Formula, Space group, Case, Theory, Remark, Result
tetragonal VNb9, "P4/mmm, #123", -, r²SCAN, -, mean atomic volume 17.5 Å^3/atom
KRbSe2O8F2, P1, -1% biaxial strain in the (010) plane, HSEsol, -, calculated smallest direct gap 5.196 eV
rhombohedral Cu2Cr3SbS8, "R-3m, #166", -, r²SCAN+rVV10, -, calculated band gap E_g 0.00 eV
ε-dititanium nitride, "P42/mnm, #136", -2.4% equibiaxial strain in (100), rVV10, -, elastic strain energy 12.70 meV per atom; average in-plane stress (tensile positive) -6.862 GPa
tetragonal Co2Sn3, "P-4c2, #116", -, LDA, doubtful, near-E_F spin polarization -6.56 %; largest local magnetic moment (spin contribution) 0.385 μ_B
monoclinic K3TaSeTe3, "Cm, #8", ordered Cm structure with 50% unlike-atom pairs, r²SCAN, -, ΔE relative to the R3m configuration -0.155 meV per atom
monoclinic Pt3Au8, "C2/m, #12", -, LDA, -, electronic density of states near the Fermi level (within about 0.4 eV) 0.374 states/eV per atom
rhombohedral MgGdPd4In2, "R-3m, #166", -, PBEsol, -, total magnetic moment per atom 0.88 μB per atom